First-principles data

## the transition state of the gas-phase reaction MoO2Cl2 + C6H5OH → MoO(OC6H5)(OH)Cl2, singlet path; second reactant: a molecular model of a phenolic hydroxyl; surface modeled: an oxidised carbon mask, or a resist
ωB97X-D3(BJ) results
imag. freq. (abs. value): 1370 1/cm
Hirshfeld partial charge summed over the first reactant's atoms: 0.00 e

## added fluorine atom in amorphous Ti₃₅Si₂₂N₄₃, in one cell, at the most stable site, with nearby atoms Ti 2.02, Ti 2.02, N 2.59 Å away, without zero-point energy
r2SCAN meta-GGA results
remark: not checked against measurements; a learned potential made the glass
energy change per atom on dissolving from F₂ gas into the most stable site: -4.31 eV

## RhF₆* + H* -> RhF₅* + HF* on Al/Rh-terminated RhAl (110)
rev-vdW-DF2 results
remark: this method puts whole depositions too far uphill
ΔE_rxn (species adsorbed separately): -2.22 eV

## bixbyite In₂O₃ in #206, C_O–F_O pair, charge +1, atom: F with 4 In at 2.17 to 2.57 Å and 3 O at 2.73 to 2.80 Å, part of the defect
r2SCAN meta-GGA results
ground-state Bader charge of F: -0.82 e

## Pb2 Rh3 S2 in #166, r2SCAN structure
r2SCAN with spin–orbit coupling + Boltzmann transport with a constant mean free path results
remark: the same calculation in r2SCAN missed its lab check
normal Hall coefficient at 295 K (low field along a, negative for n-type conduction): -5.78 ×10⁻¹⁰ m³/C
low-field ordinary Hall coeff. (295 K, B ∥ c, n-type negative): -2.74 ×10⁻¹⁰ m³/C
low-field ordinary Hall constant at 295 K, averaged over field directions (positive if hole-like): -4.77 ×10⁻¹⁰ m³/C

## unmodified β-Si₃N₄(0001) surface, etch step *NH2 + *NH → *N + NH3(g) (NH3 forming from NH2 and a neighbouring NH; once the site has reacted with 3 HCl), 1.50 nm² cell
HSE06-D3(BJ)//r2SCAN+rVV10 results
remark: not checked against measurements; the initial surface may have a lower form; the surface is metastable, as it has a lower form
overall reaction energy to the desorbed products: 1.79 eV
reaction energy with the products still adsorbed: -0.43 eV

## gas-phase dissociative ionization e⁻ + CH2=C=O → CO⁺ + CH2 + 2 e⁻, parent molecule: ketene
r2SCAN-D4//ωB97X-D3(BJ) results
thermochemical threshold at 0 K: 17.33 eV

## pair of bare W(110) and, as its reference, amorphous SiO₂ with 4.1 OH/nm², initial uptake of W(CO)6 with no inhibitor, precursor at 10 Pa
transition-state theory on rev-vdW-DF2//r2SCAN+rVV10 (no better than guessing on published processes) results
remark: this method missed its lab check on sticking probabilities; first steps on ideal surfaces, not a film's selectivity; one patch of a glass that a learned potential made; the slab has a lower form; this approach missed its lab check on selectivity; uptake on W(110) may be too high
log10 of the uptake rate ratio of W(110) to SiO₂ at 150 °C: 14.0
log10 of the uptake rate ratio of W(110) to SiO₂ at 250 °C: 12.2
log10 of the uptake rate ratio of W(110) to SiO₂ at 350 °C: 10.9

## gas-phase reaction COF2 → COF + F
a collision-limit estimate on ωB97M(2)//PBE0-D3(BJ) results
remark: not checked against measurements
log10 k∞ (s⁻¹), upper bound, 200 °C: -37.9
log10 k∞ (s⁻¹), upper bound, 300 °C: -28.2
log10 k∞ (s⁻¹), upper bound, 400 °C: -21.3

## rutile cell of 8 TiO₂ formula units with 1 Ti replaced with Y and 1 Li inserted interstitially, lowest arrangement found, stress-free, space group P1
DD-PBE0 on r2SCAN+rVV10 geometries results
remark: not checked against measurements
calculated Eg: 3.90 eV

## the aqueous cleavage of the Si-Ge bond of SiH2(GeH3)-GeH3 (a cluster model of SiGe) by water (helped by ethylenediamine), 3 further explicit waters, etchant at 1 mol/L, associative path
ωB97M-V/C-PCM//B3LYP-D4 results
remark: this method missed its lab check; no saddle was found, so a constrained structure stands in for it
Gibbs free energy of TS2 (Si–Ge bond cleavage) relative to the separated reactants at 25 °C: 60.2 kJ/mol

## isolated neutral Hf–Au atom pair, lowest electronic state found, classical scattering by the repulsive part of the potential, by centre-of-mass energy
scalar-relativistic PBE0 results
remark: not checked against measurements
momentum transfer cross-section σmt at a collision energy of 100 eV: 5.39 Å²
momentum transfer cross-section σmt at a collision energy of 300 eV: 3.61 Å²
momentum transfer cross-section σmt at a collision energy of 1000 eV: 2.18 Å²
momentum transfer cross-section σmt at a collision energy of 3000 eV: 1.29 Å²

## polar orthorhombic (Pca21) Hf0.5Zr0.5O2 with S on 6.25% of the anion sites, stress-free, one quasi-random Hf16Zr16O60S4 cell, single domain, axis 1 the long one and 3 along the polarization as counted from fluorite
r2SCAN+rVV10 results
remark: not checked against measurements
stiffness matrix element C11: 386 GPa
stiffness matrix element C22: 359 GPa
stiffness matrix element C33: 315 GPa
stiffness matrix element C23: 126 GPa
stiffness matrix element C13: 114 GPa
stiffness matrix element C12: 161 GPa

## rhombohedral perovskite LaAlO₃, Sn_Al, charge +1, atom: Al with 6 O at 1.90 to 1.91 Å, 5.4 Å from the defect
HSE06 ΔSCF on r2SCAN geometries results
remark: such values missed their lab check, which had only other elements
Al 2p XPS chemical shift relative to the defect-free host: 0.10 eV

## H-adsorbed hcp Ru(11-20) surface with one H adatom per surface cell, 80 Å² surface cell
LAK + Boltzmann transport results
remark: the same calculation in r2SCAN missed its lab check
fraction of drift momentum lost in surface scattering, 1 - p (0 if specular): 0.705
dρ/d(1/t) per surface in the thick-film limit, averaged over transport directions: 5.41 μΩ cm nm
Δρ·d per surface, thick-film limit, I ∥ [0001]: 2.79 μΩ cm nm
Δρ·d per surface, thick-film limit, I ∥ [1-100]: 8.03 μΩ cm nm
σ_diff per defect: 4.7 Å²
surface-defect resistivity increase times thickness, referred to the clean surface, per 1 nm⁻² of defects: 0.36 μΩ cm nm

## (Dy, Ta) co-doped rutile TiO₂ with 1 Dy and 1 Ta on Ti sites in 8 formula units, lowest arrangement found, stress-free, space group Cm, the ideal rutile cell's axes a ≤ b
PBEsol on r2SCAN+rVV10 geometries results
remark: not checked against measurements
site-averaged aa component of the Ta Born effective charge tensor: 6.91 e
average Born effective charge of Ta along the b axis: 6.91 e
mean Ta Born charge Z* parallel to the c axis: 8.49 e
site-averaged aa component of the O Born effective charge tensor: -2.84 e
average Born effective charge of O along the b axis: -2.84 e
mean O Born charge Z* parallel to the c axis: -3.43 e

## one Rh adatom on free-standing monolayer 1H-MoS₂ with a 21.8° pentagon/heptagon tilt grain boundary (Mo-Mo bonded)
rev-vdW-DF2 on r2SCAN+rVV10 geometries results
remark: the same calculation in r2SCAN+rVV10 missed its lab check
binding strength at the deepest site, measured from the isolated atom (positive if bound): 5.36 eV
saddle-point energy for passing through, measured from the free-atom limit: -3.89 eV
lowest-energy-site energy with respect to an adatom on the pristine monolayer: -2.07 eV
energy difference between the penetration transition state and an adatom on the pristine sheet, positive if the transition state is higher: -0.60 eV

## Re substituting for Mo at the Σ3 (111)[1-10] symmetric tilt grain boundary in bcc Mo, one Re atom per 0.17 nm² of boundary, pulled along its normal at 0 K with the lateral lattice held, 30-site bicrystal 4.5 Å across at its narrowest with boundaries 14 Å apart, strain counted from the clean bicrystal's length, tension positive
DFT (PBEsol) results
normal stress at 0% strain: -0.2 GPa
normal stress at 3% strain: 10.2 GPa
normal stress at 6% strain: 18.7 GPa
normal stress at 9% strain: 25.4 GPa
normal stress at 12% strain: 30.8 GPa
normal stress at 15% strain: 34.9 GPa

## Y-doped zinc-blende Al₀.₇₅Sc₀.₂₅N (2.08% of cations replaced), stress-free, one quasi-random Al35Sc12YN48 cell
r2SCAN+rVV10 results
cell volume divided by the number of cation sites: 22.91 Å^3

## InGaZnO₄ in a low-density amorphous state at 5.53 g/cm³, O atom (bonded to 1 In and 2 Ga; 3.63 Å from the defect) at an O vacancy holding two H (charge 0; as two H on metals; the missing O was bonded to 2 In and 2 Zn; nearest metals In at 2.0 Å, Zn at 2.2 Å, In at 2.3 Å, Zn at 2.5 Å and Zn at 3.5 Å)
HSE06 on r2SCAN geometries results
remark: such values missed their lab check; a learned potential made the glass
nuclear quadrupole coupling constant C_Q of ¹⁷O: 4.20 MHz

## CoSi₂(111) surface reaction SiH₃Cl* → SiH₂Cl* + H* (Si-terminated slab, 16.1 at./nm² of preadsorbed Si), 1.12 nm² cell
RPBE//rev-vdW-DF2 results
remark: not checked against measurements
ΔE_rxn (species adsorbed separately): -0.72 eV

## BH₂⁻ formation from gaseous BH₂(PH₃) by electron-induced dipolar dissociation with loss of PH₃⁺
CCSD(T)//ωB97X-D3(BJ) results
remark: not checked against measurements; a ground state's spin is unsure
thermochemical threshold at 0 K: 11.02 eV

## Mg-doped polar orthorhombic Hf₀.₅Zr₀.₅O₂ (Pca2₁) with Mg on 6.25% of cation sites and charge-compensating vacancies on 3.12% of O sites, (111) film at +2% biaxial strain, one quasi-random Hf15Zr15Mg2O62 cell, single domain, axis 1 the long one and 3 along the polarization as counted from fluorite
DFT-LDA results
remark: not checked against measurements
stiffness matrix element C44: 70 GPa
stiffness matrix element C55: 65 GPa
stiffness matrix element C66: 92 GPa

## a-HfO₂ with a surface OH coverage of 6.7 per nm², (cyclopentadienyl)tris(dimethylamido)hafnium adsorbed on a full inhibitor layer of 2,2,6,6-tetramethyl-3,5-heptanedione (enol) (bound by Hthd + OH* → C11H19O2* + H2O; 1.7 per nm²), less one molecule per cell,, 1.19 nm² cell
transition-state theory on rev-vdW-DF2//r2SCAN+rVV10 results
remark: not checked against measurements; one patch of a glass that a learned potential made; with estimated vibrations
Arrhenius desorption activation energy of the intact molecule at 250 °C: 0.80 eV
common logarithm of k_des in s⁻¹ for the molecularly adsorbed species leaving intact at 150 °C: 9.6
common logarithm of k_des in s⁻¹ for the molecularly adsorbed species leaving intact at 250 °C: 11.4
common logarithm of k_des in s⁻¹ for the molecularly adsorbed species leaving intact at 350 °C: 12.6